Computed values

With r²SCAN on r²SCAN+rVV10 geometries, we obtain for an F atom (bonded to Si, and to Hf of the surface; F-Si 1.71 Å, F-surface Hf 2.20 Å) of intact adsorbed SiF4 on clean (001) face of HfO2 in the monoclinic phase (surface coverage 0.95 nm⁻²) (remark: the surface is metastable, as it has a lower form; at best metastable, as a reacted form is lower; a bond of the surface opens) a Q_Bader of F (ground state) of -0.83 e, a Bader charge of F with the core hole (hole charge included) of -0.05 e and an adsorbate's uptake of Bader electrons in response to core ionisation (overstates the charge transfer) of 0.17.